Simulation summary

| Compound | Case | Theory | Remark | Result |
|---|---|---|---|---|
| sinoite (disilicon dinitride oxide) | N-on-O antisite adjacent to a N-on-O antisite (N_{O}–N_{O}), charge +2, atom: Si with 4 N at 1.68 to 1.95 Å, 1.9 Å from the defect | r2SCAN ΔSCF | such values missed their lab check; the frozen core may make Si's shifts 10 to 20% too large | initial-state Si 2p binding-energy shift with respect to the pristine crystal 1.76 eV |
| 4H-SiC substrate with its polar faces covered by nitrided SiO2 | Si atom (bonded to 4 O at 1.59 to 1.66 Å; 2.4 Å from the defect's centre; 3.1 Å into the amorphous SiO2 from the interface at the C face (000-1) of 4H-SiC) at an O vacancy (charge +1; spin moment 1 μB; 5.4 Å into the amorphous SiO2 from the interface at the C face (000-1) of 4H-SiC) in a stack | PBEsol ΔSCF on HSE06 geometries | atoms' shifts narrowly missed their lab check; one small model of the interface; the carrier is trapped on other atoms nearby; the frozen core made Si's shifts 12% too large in test molecules | initial-state part of the defect-induced Si 2p BE shift (same atom, with vs. without the defect) 0.14 eV; ΔEB^final(Si 2p), screening term only, vs. the same atom without the defect -0.08 eV |